DFT results

Calculations on a pair made of a Si substitutional on Al and a Si substitutional on Al in sapphire (Al₂O₃) (charge +1, spin 1/2, about C1 symmetry, nucleus: O with 3 Al at 1.80 to 1.91 Å, 2.3 Å from the atom with the most spin) with HSE (remark: this charge is never the stable one) yield an isotropic ¹⁷O hyperfine coupling a of -93.2 MHz, an axial ¹⁷O hyperfine coupling b (A∥ = a + 2b) of -11.6 MHz, a quadrupole coupling eQVzz/h of ¹⁷O of 2.24 MHz, a field-gradient asymmetry η of 0.74, a net spin on the atom (in its Voronoi cell) of 0.083 electrons and a net s spin on the atom (in its PAW sphere) of 0.010 electrons.